Compound, Space group, Theory, Volume [Å³ per atom]
Nb5Co4Ge, "C2/m, #12", r2SCAN, 15.0
La6VN, "Cmcm, #63", r2SCAN, 31.6
Zn2Ga2O5, "Cmcm, #63", r2SCAN, 11.6
In2NbO3, "P2, #3", r2SCAN, 16.4